Ba9P4Br6 (space group C2/m) by r2SCAN -> theoretical band gap Eg 1.43 eV
NaGeVO5 (space group C2/c) by r2SCAN -> theoretical band gap Eg 2.31 eV
lithium nickel oxide LiNiO2 (space group C2, no. 5) by r²SCAN+U -> largest local moment 1.66 μ_B, magnetisation μ0M 0.00 T, energy by which FM order is favored over the best competing order -2 meV per magnetic atom
Ti3P (space group I-4) by r2SCAN -> formation energy -0.91 eV/atom
cesium lanthanum aluminum silicide CsLaAl4Si4 (space group P-3m1, no. 164) by r2SCAN -> density 3.36 g cm⁻³, energy relative to the most stable decomposition products 17 meV per atom, energy of cohesion 4.01 eV/atom, total DOS at the Fermi energy 0.31 per eV per atom
radium lanthanum rhenium oxide Ra2LaReO6 (space group Fm-3m, no. 225) by PBE0 -> theoretical band gap Eg 1.55 eV
mercury titanium oxide HgTiO3 (space group R-3c, no. 167) by r2SCAN -> magnetic moment per atom 0.00 μ_B/atom
lithium strontium manganese antimonide LiSr2Mn2Sb4 (space group P4mm, no. 99) by r2SCAN -> density 5.44 g cm⁻³, energy of cohesion 3.17 eV/atom, total DOS at the Fermi energy 0.347 per eV per atom
K2NaInBr4 (space group P4/mmm) by r2SCAN -> formation energy -1.60 eV/atom
T2-MgAl2C2 by HSE06 -> theoretical band gap Eg 2.50 eV
intermetallic Y2MgNi2 (space group P4/mbm, no. 127) by PBE -> formation energy -0.38 eV/atom
LiMnAuAl (space group F-43m), transition: Curie by PBE linear response, mean field -> linear-response mean-field estimate of the Curie point 1045 K